With r2SCAN meta-GGA, we obtain for vacancy-mediated migration of Ti in dinickel silicide [Pnma] (at a Ni lattice site with a paired Ni vacancy, cell axes ordered b < a < c) a Bader charge of Ti (at the transition state) of 1.33 e, a magnetic moment of Ti (at the transition state) of 0 μB, a relaxation volume (at the transition state) of 6.2 Å³, a shortest Ti-Si distance (at the transition state) of 2.45 Å and a shortest Ti-Ni distance (at the transition state) of 2.50 Å.
Calculations on a Ti atom (bonded to 4 O, and to 2 O of the surface) of intact adsorbed Ti(OMe)4 on amorphous HfO₂ surface with OH at an areal density of 6.7 nm⁻² (areal coverage of 0.84 per square nanometer) with r2SCAN on r2SCAN+rVV10 geometries (remark: one small patch, and a learned potential made the glass; a bond of the surface opens; less sure, as electrons probably drifted into a level that the hole pulls down) yield a Bader charge of Ti (with the core hole, counting its charge) of 2.07 e and an adsorbate's gain of Bader electrons with the core hole (which overstates the charge transfer) of 0.47.
Calculations on vacancy-mediated migration of Ti in platinum dialuminide [Fm3̄m] (on the Al sublattice, in a pair with one Al vacancy) with r2SCAN meta-GGA yield a Bader charge of Ti (at the transition state) of 1.54 e, a magnetic moment of Ti (at the transition state) of 0 μB, a relaxation volume (at the transition state) of -1.2 Å³, a shortest Ti-Pt distance (at the transition state) of 2.55 Å and a shortest Ti-Al distance (at the transition state) of 2.99 Å.
Calculations on a surface Ti atom (bonded to H and 9 Ti; 0.1 Å below the adsorbate-free surface's top heavy atom) beside reacted HCOOH (split into CHO2 (on Ti) and H (on Ti)) on clean Ti(0001) surface (areal coverage of 0.84 per square nanometer) with r2SCAN on r2SCAN+rVV10 geometries (remark: other products may be lower) yield a Bader charge of Ti (ground state) of 0.04 e and a Bader charge of Ti (with the core hole, counting its charge) of -0.55 e.
With r2SCAN meta-GGA, we obtain for a Ti atom (bonded to 2 N at 2.07 to 2.08 Å, 3 O at 2.11 to 2.58 Å and 1 Cl at 2.35 Å; bonded to the added Cl; in the electrode's outer plane that the polarization points towards) at Cl on N's site (0.9 Å into the electrode from the electrode's outer plane that the polarization points towards) in a stack of o-phase Hf₀.₅Zr₀.₅O₂ MIM stack (TiN(111) electrodes, O excess of 5.6 atoms nm⁻²) (remark: one small model of the interface; the oxide has a head-to-head domain wall) a Bader charge of Ti (ground state) of 1.45 e.